We ran r²SCAN with spin–orbit coupling on NbMoNi14 [P4/mmm] and found that its magnetocrystalline anisotropy constant is 0.21 MJ/m³ and its anisotropy energy E_ani is 0.059 meV per magnetic atom. We ran r²SCAN with spin–orbit coupling on Zr5Fe4Cu [P4/mmm] and found that its magnetocrystalline anisotropy constant is 0.15 MJ/m³ and its anisotropy energy E_ani is 0.038 meV per magnetic atom. When HfNbCr [Imma] is calculated with r²SCAN with spin–orbit coupling, the magnetocrystalline anisotropy constant is 0.26 MJ/m³ and the anisotropy energy E_ani is 0.088 meV per magnetic atom. When La3Co2Ge2 [Immm] is calculated with r²SCAN with spin–orbit coupling, the magnetocrystalline anisotropy constant is 0.66 MJ/m³ and the anisotropy energy E_ani is 0.34 meV per magnetic atom. When CrNi2Pd6 [Fmmm] is calculated with r²SCAN with spin–orbit coupling, the magnetocrystalline anisotropy constant is 0.054 MJ/m³ and the anisotropy energy E_ani is 0.014 meV per magnetic atom. When Mn2NiPd8 [C2/m] is calculated with r²SCAN with spin–orbit coupling, the magnetocrystalline anisotropy constant is 0.091 MJ/m³ and the anisotropy energy E_ani is 0.031 meV per magnetic atom. When Zr4CoCu [P4/mcc] is calculated with r²SCAN with spin–orbit coupling, the magnetocrystalline anisotropy constant is -0.023 MJ/m³ and the anisotropy energy E_ani is -0.016 meV per magnetic atom. We ran r²SCAN with spin–orbit coupling on La2VAgN [P4/mmm] and found that its magnetocrystalline anisotropy constant is 0.40 MJ/m³ and its anisotropy energy E_ani is 0.28 meV per magnetic atom. We ran r²SCAN with spin–orbit coupling on Ti5Mn4Ag [P4/mmm] and found that its magnetocrystalline anisotropy constant is -0.084 MJ/m³ and its anisotropy energy E_ani is -0.019 meV per magnetic atom. When RbPbVBr6 [C2] is calculated with r²SCAN with spin–orbit coupling, the magnetocrystalline anisotropy constant is 0.012 MJ/m³ and the anisotropy energy E_ani is 0.025 meV per magnetic atom. We ran r²SCAN with spin–orbit coupling on FeRh [R-3m] and found that its magnetocrystalline anisotropy constant is 0.92 MJ/m³ and its anisotropy energy E_ani is 0.15 meV per magnetic atom. We ran r²SCAN with spin–orbit coupling on CrRh2Pt [I-4m2] and found that its magnetocrystalline anisotropy constant is -4.84 MJ/m³ and its anisotropy energy E_ani is -1.7 meV per magnetic atom. When V5CAs3 [P63/mcm] is calculated with r²SCAN with spin–orbit coupling, the magnetocrystalline anisotropy constant is -0.047 MJ/m³ and the anisotropy energy E_ani is -0.017 meV per magnetic atom. We ran r²SCAN with spin–orbit coupling on TiV4Al [Cmmm] and found that its magnetocrystalline anisotropy constant is 0.033 MJ/m³ and its anisotropy energy E_ani is 0.0046 meV per magnetic atom. We ran r²SCAN with spin–orbit coupling on Ni3PdPt3 [R-3] and found that its magnetocrystalline anisotropy constant is -0.53 MJ/m³ and its anisotropy energy E_ani is -0.10 meV per magnetic atom. We ran r²SCAN with spin–orbit coupling on TiFe12 [I4/mmm] and found that its magnetocrystalline anisotropy constant is -0.25 MJ/m³ and its anisotropy energy E_ani is -0.020 meV per magnetic atom. When Ti6MnAl2 [P-62m] is calculated with r²SCAN with spin–orbit coupling, the magnetocrystalline anisotropy constant is -0.026 MJ/m³ and the anisotropy energy E_ani is -0.024 meV per magnetic atom. When ThNi5 [P6/mmm] is calculated with r²SCAN with spin–orbit coupling, the magnetocrystalline anisotropy constant is -0.13 MJ/m³ and the anisotropy energy E_ani is -0.013 meV per magnetic atom. We ran r²SCAN with spin–orbit coupling on Ti3Co4Ga [R-3m] and found that its magnetocrystalline anisotropy constant is -0.0069 MJ/m³ and its anisotropy energy E_ani is -0.0011 meV per magnetic atom. When NbCoRu [C2/m] is calculated with r²SCAN with spin–orbit coupling, the magnetocrystalline anisotropy constant is 0.56 MJ/m³ and the anisotropy energy E_ani is 0.15 meV per magnetic atom. When Ti2V3Cr [R-3m] is calculated with r²SCAN with spin–orbit coupling, the magnetocrystalline anisotropy constant is -0.081 MJ/m³ and the anisotropy energy E_ani is -0.011 meV per magnetic atom. When Fe5Ni3 [Fmmm] is calculated with r²SCAN with spin–orbit coupling, the magnetocrystalline anisotropy constant is 0.67 MJ/m³, the anisotropy energy E_ani is 0.048 meV per magnetic atom and the magnetocrystalline anisotropy field μ₀H_A is 0.81 T. When V5Rh4Pt [P4/mmm] is calculated with r²SCAN with spin–orbit coupling, the magnetocrystalline anisotropy constant is 0.28 MJ/m³ and the anisotropy energy E_ani is 0.12 meV per magnetic atom. When La2Fe3Ni [R-3m] is calculated with r²SCAN with spin–orbit coupling, the magnetocrystalline anisotropy constant is -0.064 MJ/m³ and the anisotropy energy E_ani is -0.014 meV per magnetic atom.